DFT results

* B20 CoGe (space group P2₁3, no. 198), (001) surface, t_film = 9.3 Å: GGA-PBE E_vac − E_F 4.5 eV
* MoGeSi (space group I4mm, no. 107), (110) surface, t_film = 11.6 Å: GGA-PBEsol computed VBM–CBM gap 0.0 eV